DFT results

formula	symmetry	system	functional	mean density of states in a window of roughly ±0.4 eV centred on E_F [states/eV per atom]
tetragonal YC2	I4/mmm	neutral Y vacancy, 24-atom cell	LDA	0.215